Simulation summary

crystal  system  functional  distance between the central Ga and the leaving O [angstrom]  absolute value of the imaginary frequency [cm⁻¹]
second transition state for Ga–O bond cleavage in GaF2(H2O)-OGa(OH)2(H2O) (Ga2O3 cluster model) by H3PO4 in aqueous solution  3 further explicit waters, etchant at 1 mol/L, a path on which the metal first binds the new group; at this point: Ga-O breaks  B3LYP-D4/C-PCM  3.035  64